1. amorphous MoO3 with an OH density of 4.1 nm⁻², as a model of native Mo oxide, reaction O-H* + Ru(EtCp)2 → O-Ru(EtCp)* + EtCpH (Ru(EtCp)2 = bis(ethylcyclopentadienyl)ruthenium) at a full inhibitor layer of pyridine (bound by pyridine → C5H4N* + H*; 2.0 per nm²), less one molecule per cell,, at a gas pressure of 10 Pa, in a 1.46 nm² simulation cell: transition-state theory on r2SCAN+rVV10 (remark: not checked against measurements; a structure isn't fully relaxed; from a constrained structure, not a true saddle; one patch of a glass that a learned potential made; with estimated vibrations) log10 of the net rate per site in s⁻¹, ignoring competing reactions (150 °C) -9.1, log10 of the net rate per site in s⁻¹, ignoring competing reactions (250 °C) -6.5, log10 of the net rate per site in s⁻¹, ignoring competing reactions (350 °C) -4.7